Computed values

Task: estimate the DFT (PBEsol) result for orthorhombic ScY$_2$AlN$_4$ (space group #65) (at the lattice parameters of ScIn$_2$AlN$_4$).
Answer: lowest Γ-point phonon frequency excluding acoustic modes (imaginary reported as negative) -229.9 cm^-1